BGaMn (space group Cmmm), (110) face, film 11.1 angstroms in thickness
functional: HSEsol
WF: 4.52 eV

Cu8Sn (space group I4/mmm), (001) face, film 3.7 angstroms in thickness
functional: r²SCAN+D3(BJ)
WF: 4.52 eV

Co2Ga4IrNi (space group R-3m), (11-20) face, film 8.2 angstroms in thickness
functional: r2SCAN meta-GGA
WF: 4.84 eV

Au3In2Sb (space group Cmcm), (010) face, film 3.7 angstroms in thickness
functional: DFT (PBEsol)
WF: 4.15 eV

La2PdRu (space group Fm-3m), (110) face, film 12.6 angstroms in thickness
functional: DFT (PBEsol)
WF: 3.12 eV

Pd2Ti (space group I4/mmm), (001) face, film 17.2 angstroms in thickness
functional: BEEF-vdW
WF: 4.86 eV

CePbRh (space group P-62m), (10-10) face, film 6.5 angstroms in thickness
functional: DFT (PBEsol)
WF: 3.06 eV

Ag3In3Zn (space group P63/mmc), (0001) face, film 4.5 angstroms in thickness
functional: HSE06 hybrid DFT
WF: 3.83 eV

TlCdSb, (010) film, about 10 Å thick, with Hg for the outermost Tl
functional: r2SCAN meta-GGA
WF: 4.57 eV

CoPt8 (space group I4/mmm), (110) face, film 11.7 angstroms in thickness
functional: DFT (PBEsol)
WF: 5.66 eV

MnCu3Al4 (space group P4/mmm), (110) surface, 10.3 Å film
functional: DFT (PBEsol)
WF: 4.57 eV

PdAu2 (space group R-3m), (10-11) surface, 13.5 Å film
functional: BEEF-vdW
WF: 5.29 eV